DFT results

- C2CoCs2O6 in C2/m: r2SCAN+U+rVV10 cell volume per atom 14.8 Å3/atom
- Na3Sb2ScTe6 in C2/m: r2SCAN+rVV10 d_NN(Sc–Te) 2.95 Å, d_NN(Sb–Te) 3.06 Å, d_NN(Na–Te) 3.19 Å
- Cr2Ir5V in Immm: DFT-r2SCAN C11 592 GPa, C12 82.6 GPa, C13 200 GPa, C22 558 GPa, C23 208 GPa, C33 471 GPa
- Mn2NZn in Cmcm: DFT-r2SCAN elastic shear modulus 86.8 GPa, tensile modulus 203 GPa, Poisson's ratio σ 0.17, ρ 6.67 g cm⁻³, B 101 GPa, universal anisotropy factor A_U 0.02
- C9H8N2O7 in Fdd2: DFT-HSE06 calculated lowest direct bandgap 5.98 eV, calculated band gap with SOC 5.98 eV
- Pd8Se in P-62m: DFT-r2SCAN CIELAB lightness L* 84, CIELAB a* (+ red, − green) 1, CIELAB yellow-blue coordinate b* 1, C* value in CIELAB color space 2
- PdAu2Sn2Sb2 in C2/m: DFT-r2SCAN plasma energy ħω_p 5.81 eV, root-mean-square Fermi velocity 8.46 ×10⁵ m/s, interconnect figure of merit ρλ 13.1 ×10⁻¹⁶ Ω m², smallest principal plasma frequency 4.66 eV, maximum Drude plasma frequency 6.39 eV, ρλ product along the best axis 11.1 ×10⁻¹⁶ Ω m²
- AuScSe2 in R-3m: r2SCAN+rVV10 electron density-of-states effective mass 0.71 m₀, effective density of states for electrons at T = 300 K 1.5e+19 cm^-3, ΔE to next CB 0.87 eV, effective mass of a hole (m*_h) 0.42 m₀, DOS effective mass m*_DOS (holes) 0.65 m₀, effective density of states at the valence band edge at 300 K 1.3e+19 cm^-3
- As4CsIO6 in P6/mmm: r2SCAN+rVV10 valence-band hole effective mass within the ab plane 0.66 m₀
- AsB2Hf2Ru5 in P4/mbm: DFT-r2SCAN ρλ along the worst axis 51.3 ×10⁻¹⁶ Ω m²
- InLa2Y3 in Cmmm: DFT-r2SCAN cell volume per atom 32.8 Å3/atom
- Br6Ga2U in P21/c: r2SCAN+U electron mass parallel to the a-axis 18 m₀, electron effective mass along b 37 m₀
- Hg3SeTe2 in Imm2: DFT-HSE06 calculated band gap with SOC 0.00 eV
- Ti2Cu4Zn3 in P-3m1: DFT-r2SCAN ΔE_f -0.14 eV/atom
- ErLuAg2O4 in P-3m1: r2SCAN shifted to the HSE06 gap ordinary refractive index at 589 nm 2.18, refractive index along the c axis at 589 nm 2.09
- Co2Ga5Ti in I4/mmm: DFT-r2SCAN interband ε_2 at 3 eV 15, interband ε_2 at 5 eV 15